Within MN15, In<sub>2</sub>Rb<sub>2</sub>SeS<sub>3</sub> (Pm, monoclinic) (remark: doubtful: it includes the strain energy of another functional's geometry) is found to have a mixing energy relative to RbInS<sub>2</sub> and RbInSe<sub>2</sub> in the R-3m structure of 7.933 meV atom⁻¹.